{"formula": "Lu2RuSn2", "sg": "Pbam", "xc": "r²SCAN", "volume [Å³/atom]": 23}